Simulation summary

When the reaction Al-O + CH3OH → Al-OCH3 + H-O of one molecule with one Al-O bond in amorphous Al2O3 (at one 1.73 Å bond picked for a low transition state, with the attacked Al bonded to 4 O, and the leaving O to 3 Al at angles of 127° and 134° to the bond) is calculated with r2SCAN on r2SCAN+rVV10 geometries (remark: barely checked against measurements; a learned potential made the glass; other bonds change too; probably about 0.2 eV too low, to judge by coupled cluster on molecules; the search is unsure in glasses with a metal; the attacked bond doesn't fully break; includes a lasting rearrangement of the glass), the transition-state energy (relative to the free gas and the empty glass) is 1.65 eV.
When the gas-phase dissociation Si(tBu)Cl3 → Si(tBu)Cl2 + Cl is calculated with ωB97M-V//ωB97X-D3(BJ) (remark: not checked against measurements), the bond dissociation energy at 0 K is 4.88 eV.
When IrSn2 (Fm-3m) (r2SCAN structure) is calculated with r²SCAN, the product ρλ of resistivity and mean free path (constant mean free path) is 12.0 ×10⁻¹⁶ Ω m².
We ran HISS on an O vacancy with added 2 F near the interface of amorphous Al2O3 on β-Ga2O3(-201) (1.1 Å into the amorphous Al2O3 from interface 1) (remark: one site in one model; a lower structure may be missing; not checked against measurements) and found that its passivation reaction energy (negative if exothermic) exchanging atoms with F2 molecules (Fermi level at mid-gap of β-Ga2O3) is -7.08 eV and its passivation reaction energy (negative if exothermic) from 2 HF, releasing H2 (Fermi level at mid-gap of β-Ga2O3) is -1.00 eV.